{"compound": "ordered InSe0.75S0.25", "space_group": "C2/m, monoclinic", "system": "2D sheet, 2 ML", "method": "PBE+D3(BJ)", "mean distance to the nearest neighbour [Å]": 2.609, "height between the outermost atoms [Å]": 13.87, "mean spacing of the layers [Å]": 8.399}
{"compound": "MoNiSi(110) slab", "space_group": "F-43m, cubic", "system": "slab thickness = 7.9 Å", "method": "PBE", "mean distance to the nearest neighbour [Å]": 2.384, "distance between the film's outermost nuclei [Å]": 5.951, "shortest distance between two atoms [Å]": 2.331}
{"compound": "m-hafnium oxide(001) slab", "system": "slab thickness = 5.3 Å", "method": "PBE", "remark": "doubtful: the cells may differ in a second way, such as a distortion that only some of them made, so their differences needn't come from the stated change", "mean distance to the nearest neighbour [Å]": 1.992, "distance between the film's outermost nuclei [Å]": 4.494, "shortest distance between two atoms [Å]": 1.981}
{"compound": "ScInN2", "space_group": "C2/m", "system": "(100) surface, 13.7 Å film", "method": "PBEsol", "mean distance to the nearest neighbour [Å]": 2.233, "distance between the film's outermost nuclei [Å]": 11.48, "shortest distance between two atoms [Å]": 2.135}
{"compound": "zircon-type lutetium orthovanadate(110) slab", "system": "slab thickness = 4.9 Å", "method": "PBEsol", "mean distance to the nearest neighbour [Å]": 1.786, "distance between the film's outermost nuclei [Å]": 4.457, "shortest distance between two atoms [Å]": 1.690}
{"compound": "BaCoFeAs2(100) slab", "space_group": "I-4m2, tetragonal", "system": "slab thickness = 5.8 Å", "method": "PBEsol", "remark": "doubtful", "mean distance to the nearest neighbour [Å]": 2.469, "distance between the film's outermost nuclei [Å]": 4.397, "shortest distance between two atoms [Å]": 2.215}
{"compound": "gallium phosphide(110) slab", "system": "slab thickness = 11.6 Å", "method": "PBEsol", "mean distance to the nearest neighbour [Å]": 2.334, "distance between the film's outermost nuclei [Å]": 10.04, "shortest distance between two atoms [Å]": 2.317}
{"compound": "VPdNi(110) slab", "space_group": "Imm2, orthorhombic", "system": "slab thickness = 4.3 Å", "method": "PBE", "mean distance to the nearest neighbour [Å]": 2.406, "distance between the film's outermost nuclei [Å]": 2.233, "shortest distance between two atoms [Å]": 2.335}
{"compound": "ordered Sn0.5Si0.5O2(110) slab", "space_group": "C2221, orthorhombic", "system": "slab thickness = 5.3 Å", "method": "PBE", "mean distance to the nearest neighbour [Å]": 1.712, "distance between the film's outermost nuclei [Å]": 2.980, "shortest distance between two atoms [Å]": 1.619}
{"compound": "BaWO4", "space_group": "I41/amd", "system": "(110) surface, 11.3 Å film", "method": "r2SCAN", "mean distance to the nearest neighbour [Å]": 1.934, "distance between the film's outermost nuclei [Å]": 10.49, "shortest distance between two atoms [Å]": 1.777}
{"compound": "thorium oxyselenide(100) slab", "space_group": "P4/nmm, tetragonal", "system": "slab thickness = 8.0 Å", "method": "r2SCAN", "mean distance to the nearest neighbour [Å]": 2.530, "distance between the film's outermost nuclei [Å]": 6.376, "shortest distance between two atoms [Å]": 2.227}
{"compound": "InGa2Al2Sb5", "space_group": "R3m", "system": "(11-20) surface, 4.4 Å film", "method": "PBEsol", "mean distance to the nearest neighbour [Å]": 2.635, "distance between the film's outermost nuclei [Å]": 3.099, "shortest distance between two atoms [Å]": 2.604}
{"compound": "HfVN2(11-20) slab", "space_group": "P-6m2, hexagonal", "system": "slab thickness = 8.9 Å", "method": "PBE", "mean distance to the nearest neighbour [Å]": 2.053, "distance between the film's outermost nuclei [Å]": 7.599, "shortest distance between two atoms [Å]": 1.918}
{"compound": "copper gallium sulfide(100) slab", "space_group": "Pmn21, orthorhombic", "system": "slab thickness = 7.5 Å", "method": "PBE", "mean distance to the nearest neighbour [Å]": 2.250, "distance between the film's outermost nuclei [Å]": 6.405, "shortest distance between two atoms [Å]": 2.187}
{"compound": "PtSi2C2Sn(010) slab", "space_group": "Imm2, orthorhombic", "system": "slab thickness = 9.7 Å", "method": "PBE", "mean distance to the nearest neighbour [Å]": 1.987, "distance between the film's outermost nuclei [Å]": 8.611, "shortest distance between two atoms [Å]": 1.769}
{"compound": "β-Sn-type indium antimonide(100) slab", "system": "slab thickness = 14.5 Å", "method": "PBEsol", "mean distance to the nearest neighbour [Å]": 2.962, "distance between the film's outermost nuclei [Å]": 11.74, "shortest distance between two atoms [Å]": 2.947}
{"compound": "VCrP2Se8", "space_group": "C2, monoclinic", "system": "2D sheet, 2 ML", "method": "r2SCAN+rVV10", "mean distance to the nearest neighbour [Å]": 2.257, "height between the outermost atoms [Å]": 10.44, "mean spacing of the layers [Å]": 6.474}
{"compound": "RhCo(11-20) slab", "space_group": "R-3m, rhombohedral", "system": "slab thickness = 4.0 Å", "method": "PBE", "mean distance to the nearest neighbour [Å]": 2.438, "distance between the film's outermost nuclei [Å]": 2.545, "shortest distance between two atoms [Å]": 2.235}
{"compound": "cubic gallium nitride(110) slab", "system": "slab thickness = 6.4 Å", "method": "PBEsol", "mean distance to the nearest neighbour [Å]": 1.887, "distance between the film's outermost nuclei [Å]": 4.846, "shortest distance between two atoms [Å]": 1.846}
{"compound": "LaY4N5(11-20) slab", "space_group": "R-3m, rhombohedral", "system": "slab thickness = 7.0 Å", "method": "PBE", "mean distance to the nearest neighbour [Å]": 2.237, "distance between the film's outermost nuclei [Å]": 5.645, "shortest distance between two atoms [Å]": 2.184}
{"compound": "ordered W0.5Mo0.5Se2", "space_group": "Pmma, orthorhombic", "system": "2D sheet, 2 ML", "method": "PBE+D3(BJ)", "mean distance to the nearest neighbour [Å]": 2.531, "height between the outermost atoms [Å]": 9.753, "mean spacing of the layers [Å]": 6.392}
{"compound": "defect stannite zinc indium selenide(101) slab", "system": "slab thickness = 10.5 Å", "method": "PBE", "mean distance to the nearest neighbour [Å]": 2.503, "distance between the film's outermost nuclei [Å]": 9.387, "shortest distance between two atoms [Å]": 2.415}
{"compound": "cubic aluminum nitride(110) slab", "space_group": "F-43m, cubic", "system": "slab thickness = 12.4 Å", "method": "PBE", "mean distance to the nearest neighbour [Å]": 1.868, "distance between the film's outermost nuclei [Å]": 10.87, "shortest distance between two atoms [Å]": 1.794}
{"compound": "zinc indium sulfide", "space_group": "P63mc, hexagonal", "system": "2D sheet, 2 ML", "method": "r2SCAN+D3(BJ)", "mean distance to the nearest neighbour [Å]": 2.420, "height between the outermost atoms [Å]": 21.85, "mean spacing of the layers [Å]": 12.42}
{"compound": "SrTe2(001) slab", "space_group": "Pa-3, cubic", "system": "slab thickness = 11.9 Å", "method": "PBE", "mean distance to the nearest neighbour [Å]": 2.958, "distance between the film's outermost nuclei [Å]": 9.698, "shortest distance between two atoms [Å]": 2.787}
{"compound": "Nb4SiTe4", "space_group": "Pbam, orthorhombic", "system": "2D sheet, 2 ML", "method": "PBE+D3(BJ)", "mean distance to the nearest neighbour [Å]": 2.677, "height between the outermost atoms [Å]": 16.41, "mean spacing of the layers [Å]": 8.891}
{"compound": "ZrPtSi(110) slab", "space_group": "F-43m, cubic", "system": "slab thickness = 8.6 Å", "method": "PBEsol", "mean distance to the nearest neighbour [Å]": 2.529, "distance between the film's outermost nuclei [Å]": 6.581, "shortest distance between two atoms [Å]": 2.433}
{"compound": "Mn3Al(110) slab", "space_group": "Fm-3m, cubic", "system": "slab thickness = 4.0 Å", "method": "PBE", "remark": "not the ground state; doubtful", "mean distance to the nearest neighbour [Å]": 2.384, "distance between the film's outermost nuclei [Å]": 2.808, "shortest distance between two atoms [Å]": 2.329}
{"compound": "KCl", "system": "(110) film, about 8 Å thick, with Na for the outermost K", "method": "PBE", "mean distance to the nearest neighbour [Å]": 3.091, "height between the outermost atoms [Å]": 5.101, "distance from a replaced site to the nearest atom of the rest of the film [Å]": 2.996}
{"compound": "Fe2Co2PtNi", "space_group": "P4/mmm", "system": "(110) surface, 4.1 Å film", "method": "PBE", "mean distance to the nearest neighbour [Å]": 2.382, "distance between the film's outermost nuclei [Å]": 2.264, "shortest distance between two atoms [Å]": 2.329}
{"compound": "RuNiGeSi(001) slab", "space_group": "P21/m, monoclinic", "system": "slab thickness = 19.4 Å", "method": "PBE", "mean distance to the nearest neighbour [Å]": 2.361, "distance between the film's outermost nuclei [Å]": 18.41, "shortest distance between two atoms [Å]": 2.275}
{"compound": "ordered In0.5Ga0.5Se", "space_group": "P63mc, hexagonal", "system": "2D sheet, 3 ML", "method": "PBE+D3(BJ)", "mean distance to the nearest neighbour [Å]": 2.572, "height between the outermost atoms [Å]": 21.54, "mean spacing of the layers [Å]": 8.204}